DFT results

PdAgS4 (space group P2/c) by MACE-MPA-0 (machine-learned potential) (remark: doubtful: it relaxed to a cell whose proportions differ from the given one's by over 8%) -> Voigt–Reuss–Hill shear modulus 12.95 GPa, VRH Young's modulus 34.73 GPa, Hill-averaged Poisson ratio 0.341, longitudinal wave velocity of the polycrystalline aggregate 3.449 km/s, polycrystalline shear wave velocity 1.694 km/s, Debye temperature from elastic constants 205.2 K
Ba2AuS2Cl (space group C2/m) by PBEsol (remark: doubtful: the cells may differ in a second way, such as a distortion that only some of them made, so their differences needn't come from the stated change) -> electron band mass 1.06 m0
Nb6Si3S3TeSe2 (space group #157) by r2SCAN+D3(BJ) -> electronic density of states near the Fermi level (within about 0.4 eV) 0.386 states/eV per atom, E_mix (ref. Nb2SiSTe and Nb2SiSSe, both P3m1) 0.606 meV per atom
Al5CoTa (space group #123), palladium incorporated on the cobalt sublattice, substituted fraction x = 1/4 by r2SCAN+rVV10 -> substitution energy E_sub -0.24 eV
Mo5B2P (space group #69), gallium incorporated on the boron sublattice, substituted fraction x = 1/8 by r²SCAN -> lattice constant a 8.585 Å, b-axis lattice constant 8.510 Å, unit-cell edge length c 11.10 Å, mean dopant–nearest-neighbour distance 2.219 Å, relative change in volume per atom 2.494 %
SrCu2AsSb (space group P4/nmm), Bi substituting for Sb, 1 in 8 by PBEsol -> electronic density of states near the Fermi level (within about 0.4 eV) 0.339 states/eV per atom
La4SnSe3 (space group I4/mmm) by r²SCAN -> electronic density of states near the Fermi level (within about 0.2 eV) 0.438 states/eV per atom
ZrSnS4 (space group C2/c), sheet, 1 layer by HSE06+D3 -> average nearest-neighbor distance 2.525 Å, thickness excluding van der Waals radii 2.920 Å, lattice constant a 6.331 Å, b-axis lattice constant 7.375 Å
Cs6TeSO8F2 (space group #216) by SevenNet-l3i5 (machine-learned potential) -> volume 25.8 Å^3/atom
Pt8In (space group I4/mmm), (001) surface, 3.9 Å film by mBEEF -> electronic density of states near the Fermi level (within about 0.2 eV) 1.208 states/eV per atom
Rb2Sb2Al2O7(10-11) surface (space group #164), film 12.7 angstroms in thickness by PBEsol+D3(BJ) (remark: doubtful: it includes the strain energy of another functional's geometry) -> E_surf 1.13 J m-2
Ir2SrSi2 (space group #129) by OFR2 -> calculated band gap 0.00 eV
Al2GaCu5(100) surface (space group #139), film 10.5 angstroms in thickness by HSE06 -> calculated band gap 0.00 eV
HfFeMnSi2 (space group #119) by r²SCAN -> electronic density of states near the Fermi level (within about 0.4 eV) 0.414 states/eV per atom, degree of spin polarisation around E_F 15.45 %, maximum local spin moment 2.774 Bohr magnetons
AlPt2Mg(100) surface (space group #139), film 8.2 angstroms in thickness by r2SCAN+rVV10 -> electronic density of states near the Fermi level (within about 0.2 eV) 0.355 states/eV per atom
LiTiTe2 (space group P-3m1), (11-20) surface, 9.7 Å film by r²SCAN (remark: doubtful) -> IP 4.60 eV
TiIr2In (space group P4/mmm) by MACE-MPA-0 (machine-learned potential) -> softest optical mode frequency at q = 0 (negative if unstable) 55.73 cm^-1
Au6CsFrSe4 (space group #12) by PBEsol -> harmonic mean of the directional hole effective masses 0.433 m0, Voigt–Reuss–Hill shear modulus 5.88 GPa, VRH Young's modulus 15.28 GPa, E_mix (ref. FrAu3Se2 and CsAu3Se2, both P-3m1) 0.168 meV per atom, Hill-averaged Poisson ratio 0.299, longitudinal wave velocity of the polycrystalline aggregate 1.548 km/s
Bi2Se3O10 (space group #15), phosphorus incorporated on the selenium sublattice (3-fold site), substituted fraction x = 1/6 by r²SCAN -> total spin moment per cell 1 Bohr magnetons, maximum local spin moment 0.190 Bohr magnetons
AlFeMn (space group #129) by r²SCAN -> electronic density of states near the Fermi level (within about 0.2 eV) 0.475 states/eV per atom, degree of spin polarisation around E_F -23.96 %, maximum local spin moment 3.530 Bohr magnetons
NiCoFe2(11-20) surface (space group #160), film 4.9 angstroms in thickness by LDA (remark: doubtful: the cells may differ in a second way, such as a distortion that only some of them made, so their differences needn't come from the stated change) -> electronic density of states near the Fermi level (within about 0.2 eV) 1.203 states/eV per atom, degree of spin polarisation around E_F -70.97 %
Hf4O (space group R-3), neutral N interstitial, 30-atom cell, O-rich by TM (remark: doubtful: it includes the strain energy of another functional's geometry) -> formation energy E_f -3.95 eV
MnCeSi (space group #129) by HSE06 -> electronic density of states near the Fermi level (within about 0.4 eV) 0.754 states/eV per atom
ZnNiPd2Sc4(11-20) surface (space group #166), film 6.9 angstroms in thickness by HSE03 -> calculated band gap 0.00 eV